1. scandium(III) bromide, freestanding sheet: sX-LDA electron affinity 3.97 eV
2. ordered Cs0.2Rb0.8Br in I4/mmm, (110)-oriented surface, film 10.4 angstroms in thickness: mBEEF electron affinity 1.25 eV